Simulation summary

Within r2SCAN meta-GGA, the (010) K4BaNb5O15 surface (C2/m) is found to have a surface energy σ of 1.1 J/m².